At the r2SCAN level, an O atom (bonded to 1 Ga and 3 Zn; 3.01 Å from the defect) at an O vacancy holding one H (charge +1; as H on metal; the missing O was bonded to 2 In, 1 Ga and 1 Zn; nearest metals Ga at 1.7 Å, In at 2.2 Å, In at 2.5 Å, Zn at 2.5 Å and Ga at 3.2 Å) in amorphous In-Ga-Zn oxide (In:Ga:Zn = 2:1:3) (remark: not checked against measurements; a learned potential made the glass; without the cell's charged background, about 0.2 eV higher per unit of positive charge; with the core hole its sign may differ) shows an O 1s BE shift (initial state only) vs. mean O BE of the defect-free film of 0.41 eV and an O 1s binding energy shift in the initial-state approximation, relative to the same atom without the defect of 0.28 eV. At the r2SCAN+rVV10 level, the polar Pca2₁ phase of HfO2 with 3.12 cat.% Y and 3.12 cat.% P (stress-free, one Hf30YPO64 SQS, homogeneous ferroelectric reversal, oxygen shifting across the cation planes via the Pbcm phase) (remark: this method missed its lab check; real films switch at far lower fields) shows a forward intrinsic coercive field (maximum-slope estimate from the switching path) of 35.1 MV/cm and an ideal coercive field from the steepest point of the switching energy profile, backward of 40.1 MV/cm. According to r2SCAN, Li on Ga's site next to a vacancy of N in wurtzite GaN (P63mc) (charge -1, atom: Ga with 3 N at 1.96 to 1.97 Å, 1.9 Å from the defect) (remark: the vacancy's electrons may be shared out unevenly) has a Ga Bader charge q (ground state) of 1.19 e and a shift in the QTAIM atomic charge of Ga from its value in the defect-free crystal of -0.42 e. At the r2SCAN level, N on O's site next to interstitial Li in wurtzite ZnO (P63mc) (charge 0, Cs symmetry, local vibrational mode: the 4th highest of 6) (remark: may lie within the host's longitudinal optical band) shows a KE(defect Li)/KE(mode) of 0.36, a fractional contribution to the mode's kinetic energy from the larger contributor of 2 oxygen atoms 1.91 Å from the defect's lithium of 0.13, a fractional contribution to the mode's kinetic energy from the smaller contributor of 2 oxygen atoms 1.91 Å from the defect's lithium of 0.12, a KE(defect N)/KE(mode) of 0.04 and a tilt of the defect Li atom's oscillation direction away from the c-axis of 89 degrees. According to PBEsol, random substitution of aluminum by titanium in Al (Fm-3m, cubic) (c = 2.9/100 per lattice site) has a typical nearest-neighbor distance d(Ti–Ti) of 4.43 Å, a typical shortest Ti–Al distance for each Ti atom of 2.78 Å and a typical nearest-neighbor distance d(Al–Al) of 2.81 Å. At the ωB97M-V/SMD//B3LYP-D4 with no outer waters level, the aqueous conversion of [Fe(H3SiO4)2(H2O)4] (octahedral, quintet, ligand bound by 2 O, protonated at O ×6) to [Fe(H3SiO4)2(H2O)3] (trigonal bipyramidal, quintet, ligand bound by 2 O, protonated at O ×6) (balanced by liquid water; ligand, in any protonation state: silicate) (remark: not checked against measurements) shows a standard free energy change ΔG° at 25 °C of -3.9 kJ/mol. At the HSE06 level, a complex of a zirconium-on-silicon substitution and a carbon-on-silicon substitution in alpha-quartz SiO2 (P3_221, trigonal) (charge +1, spin 1/2, about C1 symmetry, nucleus: Si with 4 O at 1.60 to 1.68 Å, 1.68 Å from the atom with the most spin) shows a ∫(ρ↑ − ρ↓) dV over the atom's Voronoi cell of -0.007 electrons, a s contribution to the site's PAW-sphere spin magnetisation of -0.004 electrons, a p-orbital spin population in the atom's PAW sphere of -0.010 electrons and a d contribution to the site's PAW-sphere spin magnetisation of 0.001 electrons. According to r2SCAN molecular dynamics, a recoil event initiated on the phosphorus sublattice of GaP (F-43m, cubic) (E_PKA = 15.7 eV, one run, T = 0 K, 144 atoms, CN = 4 (Ga), initial velocity ≈3° off [110] and 33° off the PKA→bonded neighbor vector, impact parameter b = 0.2 Å to P 3.9 Å ahead) has a recoil atom displacement after 3.43 fs of 0.34 Å, a recoil atom displacement after 5.79 fs of 0.56 Å, a recoil atom displacement after 8.31 fs of 0.78 Å, a recoil atom displacement after 12.7 fs of 1.10 Å, a recoil atom displacement after 17.69 fs of 1.38 Å and a recoil atom displacement after 25.9 fs of 1.83 Å. According to LC-ωPBE-D3(BJ)/SMD//B3LYP-D4, the cleavage of the Si(OH)2-O Si-O bond in ring Si(OH)2O(SiH2O)3 (SiO2 cluster model) by water with the help of NH3, in water (3 additional explicit H₂O, etchant at 1 mol L⁻¹, associative reaction path) (remark: this method missed its lab check; the change with temperature is unreliable) has a per-bond log10 TST rate (rate in s⁻¹) for 1 M etchant at T = 80 °C of 2.0. At the PBEsol + harmonic transition-state theory on rescaled r2SCAN geometries and vibrations level, migration of the phosphorus interstitial in Ni2Al3 (P-3m1, trigonal) (P replacing Al at rest, the Al atom expelled, fastest in-plane direction of (001), under 1 bar of P2 gas, ideal dilute solution, no compound phase) (remark: not checked against measurements; one saddle of the network is mostly a move of host atoms, with an assumed prefactor) shows a log₁₀ of the permeability Φ (atoms m⁻¹ s⁻¹) at 800 °C of 16.2. At the rev-vdW-DF2 on r2SCAN+rVV10 geometries level, In single atom on free-standing 1L 1H-MoS2 with an opposite-face S divacancy at minimum separation, at 4% biaxial tensile strain (remark: the same calculation in r2SCAN+rVV10 missed its lab check; the saddle is unconfirmed) shows a transition-state energy for penetration relative to the free atom of -0.66 eV and an energy difference between the penetration transition state and an adatom on the pristine sheet, positive if the transition state is higher of 1.21 eV. At the r2SCAN level, a bismuth-on-arsenic substitution in ordered In0.25Al0.75As (P-43m, cubic) (ordered phase of the alloy) shows a Bader charge of the Bi atom in charge state +1 of -1.19 e and a Bader charge of the Bi atom in charge state 0 of -1.44 e. At the HSE06 on r2SCAN geometries level, an O atom (bonded to 3 In; 2.52 Å from the defect) at an O vacancy holding two H (charge 0; as two H on metals; the missing O was bonded to 3 In; nearest metals In at 2.2 Å, In at 2.3 Å, In at 2.4 Å, In at 3.2 Å and In at 3.2 Å) in amorphous form of In2O3 (remark: such values missed their lab check; a learned potential made the glass) shows an oxygen-17 quadrupolar coupling C_Q of 5.37 MHz. At the optB88-vdW on rev-vdW-DF2 geometries level, an ordered monolayer of C6H6O (R-OH → RO* + ½ H2, R = phenyl) on bare Ta(110) (3.72 molecules per nm², 2 per cell) (remark: not checked against measurements; a ring has leant over, and binds through its carbons) shows a reaction energy per molecule relative to the uncoated surface and gas-phase molecules (negative = favorable) of -2.81 eV. According to PBEsol ΔSCF on r2SCAN+rVV10 geometries, a C atom (bonded to 3 H and N) of intact adsorbed HNEtMe on Ru(0001), with a quarter layer of O in hcp hollows (2×2) (coverage 0.99 per nm²) (remark: not checked against measurements) has a core-level C 1s binding-energy shift (relative to C bonded to 3 H and N in gaseous HNEtMe, after adding the adsorbate-free surface's work function) of -0.67 eV. At the ωB97M-V/SMD//B3LYP-D4 with 12 explicit outer waters level, the conversion of [Ge(OH)4] to [Ge(C9H6NO)(OH)3] in water with uptake of C9H7NO and release of H2O (ligand, in any protonation state: 8-hydroxyquinolinate) (remark: not checked against measurements, and ωB97M-V/SMD's mean absolute error on binding constants is 2.5 log units) shows a log Keq at 25 °C of 6.3 and a ΔG°_rxn(25 °C) of -36.0 kJ/mol. At the ωB97M-V/SMD//B3LYP-D4 with no outer waters level, the aqueous conversion of [Mn(SO4)(OH)(H2O)4]⁻ (distorted octahedral, sextet, ligand bound by 1 sulfuryl O) to [Mn(SO4)(OH)(H2O)3]⁻ (trigonal bipyramidal, sextet, ligand bound by 1 sulfuryl O) (balanced by liquid water; ligand, in any protonation state: sulfate) (remark: not checked against measurements) shows a standard free energy change ΔG° at 25 °C of -7.4 kJ/mol. At the HSE06 on r2SCAN geometries level, an O atom (bonded to 1 In and 3 Zn; 3.43 Å from the defect) at interstitial H (charge -1; as a hydroxyl; nearest metals Zn at 2.5 Å, In at 2.6 Å, Zn at 2.9 Å, In at 2.9 Å and Zn at 3.4 Å) in amorphous oxide with a metal composition of In:Ga:Zn = 1:1:4 (remark: such values missed their lab check; a learned potential made the glass; metals trap two of the electrons, and in HSE06 such forms are almost never as stable as charge +1; includes a lasting rearrangement of the glass) shows an oxygen-17 quadrupolar coupling C_Q of -2.45 MHz. At the ωB97X-D3(BJ) level, the gas-phase reaction Ru(acac)2(CO) + cyclo[NHSiH2NHSiH2] → RuH(cyclo[NSiH2NHSiH2])(acac)2(CO) (second reactant: a molecular model of a silazane ring of two Si; surface modeled: silicon nitride; acac: acetylacetonate) (remark: the pair has a much lower bound form, so the molecule may stay on the site instead; the product's new H bridges the metal and a ligand's carbon; a structure keeps a stray imaginary mode; a species has a lower, rearranged form; the path may end in a higher isomer of the product) shows an entropy of reaction at 298 K and 1 bar of -191.6 J/(mol K) and a zero-point energy correction to the reaction enthalpy of -0.9 kJ/mol. At the r2SCAN+rVV10 on rescaled r2SCAN geometries level, interstitial Ar in TiAl (P4/mmm) (under 1 bar of Ar, if no compound forms) (remark: not checked against measurements; run without spin, though r2SCAN would give the crystal moments) shows a common logarithm of the equilibrium Ar-to-host atom ratio in solid solution at 100 °C of -120.3, a common logarithm of the equilibrium Ar-to-host atom ratio in solid solution at 400 °C of -69.8 and a common logarithm of the equilibrium Ar-to-host atom ratio in solid solution at 800 °C of -46.4. At the PW6B95-D3(BJ)//ωB97X-D3(BJ) level, the gas-phase protolysis MoHCp(CO)3 + HCOOH → MoH(HCOO)(CO)3 + CpH (remark: the same calculation in ωB97M-V missed its lab check on activation energies) shows a 298 K activation enthalpy for the singlet channel measured from the separated-reactant asymptote of 171.7 kJ/mol. According to r2SCAN+rVV10, layered perovskite Sr5Ti4O13 (Ruddlesden-Popper type) with Pb occupying 4 of the Sr sites in every 2 formula units (minimum-energy configuration among those examined, no residual stress, sp. gr. P-1) (remark: not checked against measurements) has an average distance from Pb to its bonded neighbors of 2.485 Å, a shortest Pb bond length of 2.373 Å, a Pb-site ECoN of 5.1, a maximum displacement d_max of Pb from its ideal site of 0.17 Å, an average distance from Sr to its bonded neighbors of 2.750 Å and a shortest Sr bond length of 2.627 Å. At the r2SCAN on r2SCAN+rVV10 geometries level, a surface O atom (bonded to 2 Zr, and to Hf of the adsorbate; 0.4 Å below the adsorbate-free surface's top heavy atom) beside the adsorbed product of the step O-H* + O-Hf(NMe2)3* → (O)2Hf(NMe2)2* + HNMe2 (earlier: Hf(NMe2)4 binds at O-H and loses NMe2 as HNMe2) on OH-terminated m-ZrO2(-111) (4.5 bridging OH nm⁻²) (surface coverage 0.75 nm⁻²) (remark: the product may have lower forms) shows a ground-state QTAIM charge of O of -1.28 e and a final-state partial charge on O from Bader analysis, including the charge of the core hole of -0.79 e. At the r2SCAN level, a vanadium-on-lanthanum substitution in A-La2O3 (M_tot = 3 μ_B at q = -1, M_tot = 4 μ_B at q = -2, metastable state at q = -1) (remark: it has rearranged away from the named sites; such energies were too low in their lab check) shows an E_abs for electron photoemission to the conduction band from q = -2 (vertical) of 1.41 eV.